We ran r2SCAN+rVV10 on LaSb3O6(PO4)2 (R-3m) and found that its bulk modulus is 121 GPa.